Q: What does r²SCAN give for Ge4S2SeTe [Cm] (remark: doubtful: it includes the strain energy of another functional's geometry)?
A: The relative energy vs. the Pm ordering with 22% heteroatomic pairs is -1.864 meV/atom.